Calculated properties

crystal & symmetry & case & method & remark & result & observed \\
\hline
SiCO4 & P4/nbm & - & PBE & - & reciprocal of the direction-averaged inverse hole effective mass 1.728 m0 & - \\
alpha-PbO & P4/nmm & - & vdW-DF-cx & - & reciprocal of the direction-averaged inverse hole effective mass 3.655 m0 & - \\
Pb2F2ClBr & P4mm & under uniaxial strain of -3% in the [100] direction & optB86b-vdW & doubtful & reciprocal of the direction-averaged inverse hole effective mass 1.522 m0 & - \\
4H-SiC & P63mc & uniaxially strained by +3% along [0001], zero transverse strain & PBE & - & reciprocal of the direction-averaged inverse hole effective mass 0.673 m0; strain energy Es 14.93 meV per atom; longitudinal stress in uniaxial tension (+) or compression (−) 14.81 GPa & unstrained SiC (4H, P63mc): hole mass = 1 m_e (density-of-states) \\
Al3As2Sb & Cm & biaxially strained by +1% in the (001) plane & r2SCAN & doubtful & reciprocal of the direction-averaged inverse hole effective mass 0.265 m0 & - \\
Al2TaNbO8 & Imm2 & - & PBE & - & reciprocal of the direction-averaged inverse hole effective mass 1.785 m0 & - \\
KNa2AsO4 & I-42m & constrained to the KAg2AsO4 lattice & PBEsol & - & reciprocal of the direction-averaged inverse hole effective mass 3.731 m0; Hill-averaged shear modulus GH 21.97 GPa; polycrystalline Young's modulus (Hill) 55.98 GPa; C11 94.56 GPa; C12 11.70 GPa & - \\
Li5PO & F-43m & - & PBE+D3(BJ) & - & reciprocal of the direction-averaged inverse hole effective mass 0.284 m0 & - \\
ordered In0.5Al0.5Sb & P-4m2 & biaxially strained by -1% in the (110) plane & PBEsol & - & reciprocal of the direction-averaged inverse hole effective mass 0.084 m0; strain energy Es 1.410 meV per atom; ⟨σ∥⟩ (tension positive) -0.706 GPa & - \\
Zn2NCl & P3m1 & - & rSCAN & doubtful: the gap is so narrow that the bands may be inverted & reciprocal of the direction-averaged inverse hole effective mass 0.180 m0 & - \\
SnZnO2 & P4mm & - & LDA & doubtful & reciprocal of the direction-averaged inverse hole effective mass 1.200 m0 & - \\
ZnGe3O7 & C2 & - & vdW-DF-cx & - & reciprocal of the direction-averaged inverse hole effective mass 1.734 m0 & - \\
BaY2Ta2O9 & I4/mmm & at 4 GPa & mBJ & - & reciprocal of the direction-averaged inverse hole effective mass 1.628 m0 & - \\
SnGe2O6 & C222 & - & LDA & doubtful & reciprocal of the direction-averaged inverse hole effective mass 2.803 m0 & - \\
ScInAlN3 & P3m1 & - & PBE & - & reciprocal of the direction-averaged inverse hole effective mass 0.709 m0 & - \\
V2AsPO8 & I-4 & - & LDA+U & doubtful & reciprocal of the direction-averaged inverse hole effective mass 6.055 m0 & - \\